First-principles data

Calculations on Si on the C site (Si_C) (site 1 of 2) in HfMoC (space group No. 157) (substituted fraction x = 1/9) with DFT (PBEsol) yield a density of states within about 0.4 eV of the Fermi level of 0.580 states/eV per atom. With r2SCAN+SOC, we obtain for Ta3TiC4 (space group No. 221) a density of states within about 0.4 eV of the Fermi level of 0.292 states/eV per atom. With r2SCAN+SOC, we obtain for D022 VAl3 (space group No. 139) a density of states within about 0.4 eV of the Fermi level of 0.203 states/eV per atom. Calculations on Al on the Ni site (Al_Ni) (4-fold site) in SrHfNi2Bi2 (space group No. 160) (25% Al doping) with AM05 yield a density of states within about 0.4 eV of the Fermi level of 0.383 states/eV per atom.